DFT (PBEsol) run on eta-AuSn₄ (Ccce), (001) face, 6.6 Å thick finished: theoretical E_gap = 0.00 eV